First-principles data

Pt2GeNi (space group Pmn21, no. 31), on the lattice of Pt2GeSi; DFT-PBE; density of states within about 0.2 eV of the Fermi level 0.872 states/eV per atom